Zr2SSe3 in Pmn21 by r2SCAN+D3(BJ) → ΔH_f -1.64 eV per atom
La2Au in Pnma by r²SCAN → ΔH_f -0.64 eV per atom
Sn2PtSe6 in R-3 by r2SCAN+rVV10 → ΔH_f -0.47 eV per atom
silver(II) fluoride in I4/mcm by PBEsol → ΔH_f -1.09 eV per atom; vs expt.: AgF2 (Pbca): formation enthalpy -359.6 kJ/mol (298 K)
Ag4Pt5 in I4/mmm by r²SCAN → ΔH_f 0.02 eV per atom
Mo3VTeSSe6 in Pm by rev-vdW-DF2 → ΔH_f -0.67 eV per atom
Pt4S3Se3Te2 in Cm, freestanding sheet, layer number N = 1 by r2SCAN+SOC (remark: doubtful: it includes the strain energy of another functional's geometry) → ΔH_f -0.39 eV per atom
Zr3Ti2Zn in P4/mmm by r²SCAN → ΔH_f -0.05 eV per atom
Y2Sb in P4/nmm by HSE06 (remark: doubtful: it includes the strain energy of another functional's geometry) → ΔH_f -0.99 eV per atom
MgRh2Zn3 in P21/m by r²SCAN → ΔH_f -0.42 eV per atom
Ba2IrCuS4O2 in C2/m by PBEsol → ΔH_f -1.15 eV per atom
Sr2ScZrO6 in P21/c by PBEsol → ΔH_f -3.12 eV per atom
CsAlH2 in Cmcm by vdW-DF (remark: doubtful: it includes the strain energy of another functional's geometry) → ΔH_f -0.43 eV per atom
HfZrN2 in P-6m2 by HSE06 → ΔH_f -1.78 eV per atom
Zn2Hg2S3Se in Pm by HSE06 → ΔH_f -0.57 eV per atom
Ag3Pd3InSb in Imm2 by HSE06 → ΔH_f -0.32 eV per atom
MnPdCoNi5 in Amm2 by PET-OMat-S (machine-learned potential) → ΔH_f -0.01 eV per atom
Ta3Nb4C2N5 in P3m1 by HSE06 → ΔH_f -1.01 eV per atom
aluminum oxychloride in Pca21 by MACE-MPA-0+D3(BJ) (machine-learned potential) → ΔH_f -2.55 eV per atom; vs expt.: AlOCl (orthorhombic): formation enthalpy -793.3 kJ/mol (298 K)
Li2Y2IBr7 in Cm by rev-vdW-DF2 → ΔH_f -1.98 eV per atom
V8Ga2PbSi in I4/mmm by BLYP (remark: doubtful: it includes the strain energy of another functional's geometry) → ΔH_f 0.04 eV per atom
Ba2Bi3SbO8 in Cm by rev-vdW-DF2 → ΔH_f -1.90 eV per atom
tetragonal SrTiO3 in I4/mcm by WC (remark: doubtful: it includes the strain energy of another functional's geometry) → ΔH_f -3.27 eV per atom; vs expt.: SrTiO3 (cubic, Pm-3m): formation enthalpy -1684 kJ/mol
InGa3Al2N3AsP2 in P1 by PBEsol → ΔH_f -0.27 eV per atom